Simulation summary

- Ga vacancy near the interface of an Al2SiO5 layer on a GaN(0001) substrate, d = 4.1 Å from interface 2 into GaN, (000-1) N-face of GaN abutting Al2SiO5, NN: 4 N: HSE06 hybrid DFT (remark: one site in one model) net spin moment (charge state -2) 1 μB, shortest distance across the vacancy, N-N (charge state -2) 3.40 Å, largest Hirshfeld spin of one atom, on N (charge state -2) 0.75 μB